According to a mean-field microkinetic model on RPBE//rev-vdW-DF2 (worse than guessing on published processes), thermal ALD of Ru on Ru(0001) from Ru(dmbd)(CO)3, then O2 (doses: 10 Pa for 2 s then 100 Pa for 10 s, with 5 s purges, dmbd: 2,3-dimethylbutadiene) (remark: this model missed its lab check; the model has no sink for the precursor's carbon, so any that stays limits growth) has a minimum ALD-window substrate temperature (50–400 °C scanned) of 200 °C.